DFT results

We ran DFT (PBEsol) on Co₄LaB₄ [P4₂/n] and found that its density of states within about 0.4 eV of the Fermi energy is 0.547 states/eV per atom.